[v2-sregTM] (1 1 0)-oriented Ti₂MoNi surface (space group #123), 4.4 Å thick layer: work function = 4.4 eV
[DFT-HSE06] MgCd5STe5 (space group P3m1), neutral S-on-Te antisite (site 2 of 5), 36-atom cell: calculated widest gap in the density of states around EF = 1.476 eV, calculated energy of the lowest unoccupied state relative to the highest occupied state = 1.476 eV
[DFT-PBEsol] (0 1 0)-oriented BaCaSi surface (space group #62), 12.5 Å thick layer: ionisation energy = 2.8 eV
[PET-OMat-S+D3(BJ) (machine-learned potential)] Ga₁₀Al₆PSe₁₃S₂ (space group #156), far configuration: pairwise interaction energy ΔE_int (positive = repulsive) = 0.053 eV
[DFT-HSE06] (1 0 0)-oriented BaSr₃Pd surface (space group #107), 9.1 Å thick layer: work function = 2.5 eV
[HSE12s] LaPdGeP (space group #129): density of states N(E) averaged over approximately EF ± 0.2 eV = 0.382 states/eV per atom
[DFT-r2SCAN] Ta4B7P (space group Cmmm), close pair: minimum distance between the two phosphorus atoms = 2.082 Å
[PET-OMat-S (machine-learned potential)] Mg3PdCu (space group Cmcm), (100) surface, 6.7 Å film: surface formation energy = 0.9 J/m^2
[r2SCAN+D3(BJ)] (112̄0)-oriented Ti₆NO₂ surface (space group #162), 10.2 Å thick layer: density of states N(E) averaged over approximately EF ± 0.2 eV = 0.984 states/eV per atom
[DFT-HSE06] Ta5Cr (space group Cmmm), neutral Ta vacancy (site 3 of 3), 24-atom cell, Ta-rich (remark: doubtful: it includes the strain energy of another functional's geometry): formation enthalpy = 3.1 eV
[DFT-HSE06] Y₂Sc₅GaN₈ (space group #21), Nᵢ[0] center, supercell size: 32 atoms (remark: doubtful): calculated widest gap in the density of states around EF = 1.044 eV
[MACE-MPA-0 (machine-learned potential)] HfTiVTa₂C₅ (space group #6): polycrystalline transverse sound velocity = 4.355 km/s, Debye temperature derived from elastic moduli = 648.6 K
[DFT-PBEsol] ilmenite cadmium metastannate, Al_Cd center, substituted fraction x = 1/8: ΔE_sub = -2.7 eV
[r2SCAN+rVV10] 2H-MoTe2 (space group P63/mmc), Ge substituting for Mo, 1 in 8 (remark: doubtful: the moment doesn't fit the electron count, so bands are partly filled on this k-mesh): net spin magnetization integrated over the cell = 1.248 Bohr magnetons, largest local spin magnetic moment μ_spin = 0.372 Bohr magnetons
[DFT (LDA)] (1 1 1)-oriented AuCu3-type YPd₃ surface, 11.7 Å thick layer: work function = 4.5 eV
[mBEEF] Li₂O (lithium oxide) (space group #225), (3 1 1) surface plane, 18.0 Å thick layer: CBM depth below vacuum = 1.5 eV